DFT results

- Fe₅SiSn₂ (Cmmm, no. 65): BEEF-vdW (remark: not the ground state) calculated bandgap 0.00 eV